Simulation summary

We ran DFT (PBEsol) on neutral lithium in an interstitial position in CdHg2Te3 [P3m1] (36-atom supercell, elemental reference states) (remark: doubtful) and found that its ΔEf is -0.70 eV.

We ran DFT (PBEsol) on a neutral tellurium self-interstitial in Pb7Se4Te3 [Cm] (42-atom supercell, elemental reference states) and found that its ΔEf is 2.03 eV.